DFT results

PET-MAD-S 1.6 (machine-learned potential) gives AuPdZn2 in Fm-3m a mean atomic volume of 14.7 Å³/atom.